At the DFT-LDA level, Cu$_2$CdSiS$_2$Se$_2$ [C2] (remark: doubtful: it includes the strain energy of another functional's geometry) shows a formation energy of -0.47 eV per atom.

At the PET-OMat-S (machine-learned potential) level, RhPdNi$_2$Sn$_2$ [P4mm] shows a formation energy of -0.28 eV per atom.

According to r²SCAN, Sc$_2$PAs [R-3m] has a formation energy of -1.65 eV per atom.

At the r²SCAN level, AgCu$_2$Al [Pm] shows a formation energy of -0.01 eV per atom.

According to GGA-PBEsol, CeNiMg [P-62m] has a formation energy of -0.16 eV per atom.

According to GGA-PBEsol, Cs$_2$CoH$_4$ [I4/mmm] has a formation energy of -0.05 eV per atom.

At the DFT-LDA level, Sc$_2$BiSbS$_6$ [Cm] (remark: doubtful: it includes the strain energy of another functional's geometry) shows a formation energy of -1.18 eV per atom.

According to GGA-PBEsol, InGa$_3$NSb$_3$ [P3m1] has a formation energy of 0.18 eV per atom.

At the SCAN level, Sc$_2$Se [P6$_3$mc] (remark: doubtful: it includes the strain energy of another functional's geometry) shows a formation energy of -1.12 eV per atom.

According to r²SCAN, Sc$_5$GaN$_6$ [P4/mmm] has a formation energy of -1.85 eV per atom.

According to GGA-PBEsol, Y$_2$Pt$_4$PbGa [P-3m1] has a formation energy of -0.88 eV per atom.

According to HSE, HfRh6Ga [P4/mmm] (remark: doubtful: it includes the strain energy of another functional's geometry) has a formation energy of -0.70 eV per atom.